First-principles data

When Ga$_2$NaKO$_4$ in P$\bar{1}$, no. 2 is calculated with SevenNet-0 (machine-learned potential), the transverse elastic wave velocity in the polycrystal is 3.236 km s⁻¹ and the Debye temperature from elastic wave velocities is 472.7 K.
When Li$_2$S$_3$ (dilithium trisulfide) in Cmc2$_1$, no. 36 is calculated with DFT-PBEsol, the transverse elastic wave velocity in the polycrystal is 2.639 km s⁻¹ and the Debye temperature from elastic wave velocities is 334.0 K.
When ZrBa$_2$GeO$_6$ in Amm2, no. 38 (with the lattice vectors of Pb$_2$ZrGeO$_6$) is calculated with DFT-PBEsol, the transverse elastic wave velocity in the polycrystal is 3.419 km s⁻¹ and the Debye temperature from elastic wave velocities is 475.1 K.
When YSc2InN4 in P2/m is calculated with DFT-PBEsol, the transverse elastic wave velocity in the polycrystal is 4.611 km s⁻¹ and the Debye temperature from elastic wave velocities is 658.3 K.
When ordered AlAs$_{0.5}$Sb$_{0.5}$ in P$\bar{4}$m2, no. 115 is calculated with PBE+D3(BJ), the transverse elastic wave velocity in the polycrystal is 2.907 km s⁻¹ and the Debye temperature from elastic wave velocities is 325.7 K.
When anatase-type iridium(IV) oxide is calculated with DFT-r2SCAN, the transverse elastic wave velocity in the polycrystal is 2.817 km s⁻¹ and the Debye temperature from elastic wave velocities is 410.3 K.
When Cd3Bi2S2Cl8 in C2/m is calculated with PBE+D3, the transverse elastic wave velocity in the polycrystal is 1.568 km s⁻¹ and the Debye temperature from elastic wave velocities is 174.8 K.
When R8 elemental silicon is calculated with GFN1-xTB (tight binding), the transverse elastic wave velocity in the polycrystal is 4.303 km s⁻¹ and the Debye temperature from elastic wave velocities is 524.9 K. In the lab, Si (Fd-3m) shows a transverse speed of sound of 5.84 km/s. In the lab, Si (diamond, Fd-3m) shows a Debye temperature of 645 K (300 K).
We ran MACE-MPA-0+D3(BJ) (machine-learned potential) on BiCs$_2$SbO$_4$ in C2, no. 5 (C2 site ordering, fraction of unlike pairs = 33%) and found that its transverse elastic wave velocity in the polycrystal is 1.452 km s⁻¹ and its Debye temperature from elastic wave velocities is 167.7 K.
When Al$_3$PAsSb in P3m1, no. 156 is calculated with DFT-PBEsol, the transverse elastic wave velocity in the polycrystal is 3.201 km s⁻¹ and the Debye temperature from elastic wave velocities is 367.5 K.
When CoAg in Fdd2 is calculated with EAM (force field), the transverse elastic wave velocity in the polycrystal is 2.096 km s⁻¹ and the Debye temperature from elastic wave velocities is 289.8 K.
When GaInCdTe$_4$ in P222, no. 16 is calculated with DFT-PBEsol, the transverse elastic wave velocity in the polycrystal is 1.599 km s⁻¹ and the Debye temperature from elastic wave velocities is 165.4 K.
When AuS (gold monosulfide) in F$\bar{4}$3m, no. 216 is calculated with DFT-PBE, the transverse elastic wave velocity in the polycrystal is 0.700 km s⁻¹ and the Debye temperature from elastic wave velocities is 83.83 K.
We ran PET-MAD-S 1.6 (machine-learned potential) on HfZrN2 in Fdd2 and found that its transverse elastic wave velocity in the polycrystal is 4.053 km s⁻¹ and its Debye temperature from elastic wave velocities is 585.2 K.
When ordered Ta$_{0.5}$Nb$_{0.5}$N in Imm2, no. 44 is calculated with DFT-PBEsol, the transverse elastic wave velocity in the polycrystal is 4.701 km s⁻¹ and the Debye temperature from elastic wave velocities is 702.3 K.
When AlInPSb in Pmm2, no. 25 is calculated with DFT-PBE, the transverse elastic wave velocity in the polycrystal is 2.591 km s⁻¹ and the Debye temperature from elastic wave velocities is 283.4 K.
When ZnSiO$_3$ (zinc metasilicate) in Ibam, no. 72 (relaxed from C2/c) is calculated with DFT-PBE, the transverse elastic wave velocity in the polycrystal is 3.030 km s⁻¹ and the Debye temperature from elastic wave velocities is 418.9 K.
We ran RPBE on MgY in P-6m2 and found that its transverse elastic wave velocity in the polycrystal is 2.126 km s⁻¹ and its Debye temperature from elastic wave velocities is 228.6 K.
When ordered In$_{1.5}$Al$_{0.5}$O$_3$ in R$\bar{3}$, no. 148 (R3 site ordering, fraction of unlike pairs = 12%) is calculated with MACE-MPA-0 (machine-learned potential), the transverse elastic wave velocity in the polycrystal is 3.249 km s⁻¹ and the Debye temperature from elastic wave velocities is 472.4 K.
When Ga$_4$Te$_2$SeS in Pm, no. 6 is calculated with PBE+D3(BJ), the transverse elastic wave velocity in the polycrystal is 1.852 km s⁻¹ and the Debye temperature from elastic wave velocities is 205.5 K.
We ran DFT-r2SCAN on 2H-carborundum (from an initial WZ structure) and found that its transverse elastic wave velocity in the polycrystal is 7.925 km s⁻¹ and its Debye temperature from elastic wave velocities is 1191 K. In experiments on SiC (3C, F-43m), the Debye temperature is 1200 K (300 K). In experiments on SiC (phase not stated), the transverse speed of sound is 7640 m/s (ceramic, density 3.1 g/cm3, acoustic microscopy pulse echo).
We ran DFT-PBEsol on ordered Sc$_{0.8}$In$_{0.2}$N in C2/m, no. 12 and found that its transverse elastic wave velocity in the polycrystal is 5.159 km s⁻¹ and its Debye temperature from elastic wave velocities is 754.4 K.
We ran DFT-PBEsol on ZrSi$_2$GeO$_8$ in P$\bar{1}$, no. 2 and found that its transverse elastic wave velocity in the polycrystal is 5.184 km s⁻¹ and its Debye temperature from elastic wave velocities is 814.7 K.
We ran SevenNet-0 (machine-learned potential) on Mg2TiSiO6 in R-3 (R-3 order with 100% unlike pairs) and found that its transverse elastic wave velocity in the polycrystal is 4.499 km s⁻¹ and its Debye temperature from elastic wave velocities is 698.9 K.